First-principles data

LAK on r2SCAN geometries predicts that a Ga atom (bonded to 5 O; 3.62 Å from the defect) at an O vacancy holding one H (charge -1; as H on metal; the missing O was bonded to 1 In, 1 Ga and 1 Zn; nearest metals In at 1.8 Å, Zn at 2.1 Å, Ga at 2.3 Å, In at 3.2 Å and In at 3.3 Å) in In-Ga-Zn oxide (amorphous, 2:3:1 metal atomic ratio) (remark: such values missed their lab check; a learned potential made the glass; it may ionize in a larger cell; metals trap two of the electrons, and in HSE06 such forms are almost never as stable as charge +1; includes a lasting rearrangement of the glass) has a quadrupole coupling C_Q of ⁷¹Ga of 22.7 MHz.
r2SCAN with semicore states predicts that a Ga atom (bonded to 5 O at 1.89 to 2.08 Å) in a-Ga-Zn-O (cation ratio Ga:Zn = 5:1) (undefected host, quenched structure no. 8) (remark: such values missed their lab check; a learned potential made the glass) has a quadrupole coupling C_Q of ⁷¹Ga of 20.7 MHz.
r²SCAN gives a Ga atom (bonded to 5 O; 3.46 Å from the defect) at interstitial H (charge -1; as H on metal; nearest metals Ga at 1.5 Å, Ga at 2.7 Å, Ga at 2.8 Å, Ga at 2.9 Å and Ga at 3.1 Å) in a-In-Ga-O (cation ratio In:Ga = 1:5) (remark: such values missed their lab check; a learned potential made the glass; usually not the lowest form at this charge) a quadrupole coupling C_Q of ⁷¹Ga of -18.5 MHz and a field-gradient asymmetry η of 0.76.
LAK on r2SCAN geometries predicts that a Ga atom (bonded to 4 O at 1.81 to 1.92 Å) in a-Ga-Zn-O (cation ratio Ga:Zn = 1:2) (undefected host, quenched structure no. 7) (remark: such values missed their lab check; a learned potential made the glass) has a quadrupole coupling C_Q of ⁷¹Ga of -17.7 MHz.
r²SCAN gives a Ga atom (with a share of the trapped electrons; neighbours O at 1.86, 1.90 and 1.92 Å; nearest metal In at 2.66 Å; 1.82 Å from the defect) at an O vacancy (charge 0; the missing O was bonded to 2 In and 1 Ga; nearest metals In at 1.4 Å, Ga at 1.8 Å, In at 2.9 Å, In at 3.3 Å and Zn at 3.5 Å) in In-Ga-Zn oxide (amorphous, 3:1:1 metal atomic ratio) (remark: such values missed their lab check; a learned potential made the glass; includes a lasting rearrangement of the glass; the sign means little, as η is near 1) a quadrupole coupling C_Q of ⁷¹Ga of 9.6 MHz and a field-gradient asymmetry η of 0.93.
LAK on r2SCAN geometries predicts that a Ga atom (bonded to 4 O; 3.13 Å from the defect) at an O vacancy (charge 0; the missing O was bonded to 1 In and 2 Ga; nearest metals Ga at 1.5 Å, Ga at 1.6 Å, In at 2.3 Å, Zn at 2.9 Å and Zn at 2.9 Å) in In-Ga-Zn oxide (amorphous, 1:2:1 metal atomic ratio) (remark: such values missed their lab check; a learned potential made the glass) has a quadrupole coupling C_Q of ⁷¹Ga of -8.0 MHz.
HSE06 on r2SCAN geometries predicts that a Ga atom (bonded to 4 O; to 5 O without the defect; 2.18 Å from the defect) at an O vacancy (charge +2; the missing O was bonded to 3 In and 1 Ga; nearest metals In at 2.1 Å, Ga at 2.2 Å, In at 2.3 Å, In at 2.6 Å and Ga at 3.4 Å) in a-In-Ga-O (cation ratio In:Ga = 1:1) (remark: such values missed their lab check; a learned potential made the glass) has a quadrupole coupling C_Q of ⁷¹Ga of 19.7 MHz.
HSE06 on r2SCAN geometries predicts that a Ga atom (bonded to 5 O; 3.21 Å from the defect) at interstitial H (charge -1; as H on metal; nearest metals In at 1.9 Å, In at 2.0 Å, Ga at 3.2 Å, Ga at 3.2 Å and In at 3.5 Å) in a-In-Ga-O (cation ratio In:Ga = 1:2) (remark: such values missed their lab check; a learned potential made the glass; usually not the lowest form at this charge; includes a lasting rearrangement of the glass) has a quadrupole coupling C_Q of ⁷¹Ga of 9.4 MHz.
HSE06 on r2SCAN geometries predicts that a Ga atom (bonded to 5 O; 2.45 Å from the defect) at interstitial H (charge -1; as a hydroxyl; nearest metals Ga at 2.4 Å, Ga at 2.5 Å, Ga at 2.7 Å, Ga at 2.7 Å and Ga at 2.8 Å) in Ga₂O₃ in the amorphous phase (remark: such values missed their lab check; a learned potential made the glass; metals trap two of the electrons) has a quadrupole coupling C_Q of ⁷¹Ga of -10.7 MHz.
LAK on r2SCAN geometries predicts that a Ga atom (bonded to 5 O at 1.86 to 2.04 Å) (the lower in coupling of 2 such) in In-Ga-Zn oxide (amorphous, 1:4:1 metal atomic ratio) (undefected host, quenched structure no. 4) (remark: such values missed their lab check; a learned potential made the glass) has a quadrupole coupling C_Q of ⁷¹Ga of -20.4 MHz.
LAK on r2SCAN geometries predicts that a Ga atom (bonded to 5 O; 3.83 Å from the defect) (the higher in coupling of 2 such) at interstitial H (charge -1; as H on metal; nearest metals Ga at 1.8 Å, In at 1.9 Å, Ga at 2.5 Å, Ga at 2.9 Å and Ga at 3.1 Å) in a-In-Ga-O (cation ratio In:Ga = 2:1) (remark: such values missed their lab check; a learned potential made the glass; usually not the lowest form at this charge) has a quadrupole coupling C_Q of ⁷¹Ga of 20.6 MHz.
r²SCAN predicts that a Ga atom (bonded to 4 O; 2.92 Å from the defect) at interstitial H (charge -1; as H on metal; nearest metals Ga at 1.6 Å, Zn at 1.8 Å, Ga at 2.9 Å, Ga at 3.2 Å and In at 3.4 Å) in In-Ga-Zn oxide (amorphous, 3:2:1 metal atomic ratio) (remark: such values missed their lab check; a learned potential made the glass; usually not the lowest form at this charge) has a quadrupole coupling C_Q of ⁷¹Ga of 12.3 MHz and a field-gradient asymmetry η of 0.44.